| Compound | Space group | Functional | B_0 [GPa] |
|---|---|---|---|
| MgHgZn2S4 | P3m1, #156 | DFT (PBEsol) | 67 |
| GaAlNP | P3m1, #156 | DFT (PBEsol) | 118 |
| Al4TeSSe2 | P3m1, #156 | MACE-MPA-0+D3(BJ) (machine-learned potential) | 28 |
| Ca2Al7GaO14 | P1, #1 | MACE-MPA-0+D3(BJ) (machine-learned potential) | 111 |
| InGaAl2Sb4 | P-4m2, #115 | MACE-MPA-0+D3(BJ) (machine-learned potential) | 55 |
| CoNiIn2 | P4/mmm, #123 | PET-OMat-S (machine-learned potential) | 115 |
| ordered Mg0.5Zn0.5Cl2 | P2/m, #10 | PET-MAD-S 1.6+D3(BJ) (machine-learned potential) | 28 |
| Al2InP2As | Cm, #8 | GFN1-xTB (tight binding) | 66 |
| Al2NP | R3m, #160 | MACE-MPA-0 (machine-learned potential) | 113 |
| Al3BiO6 | R3, #146 | MACE-MPA-0 (machine-learned potential) | 171 |
| In3GaAs3P | Amm2 | DFT (PBEsol) | 60 |
| Ga2Al2PN3 | I-42m, #121 | PET-OMat-S (machine-learned potential) | 138 |